Calculated properties

We ran hybrid DFT (HSE06) on Nb4Mo3Ru [Pmmm] and found that its bulk modulus is 243 GPa.
When Rb3K3Te2SSe3 [R3] is calculated with PET-OMat-S (machine-learned potential), the bulk modulus is 13 GPa.
When Y2Si3Al3 [Pmmm] is calculated with optB88-vdW, the density of states within about 0.2 eV of the Fermi level is 0.413 states/eV per atom.
We ran hybrid DFT (HSE06) on chromium mononitride [P-6m2] (lattice parameters set to MoN values) and found that its magnetic moment is 0.50 μB/atom.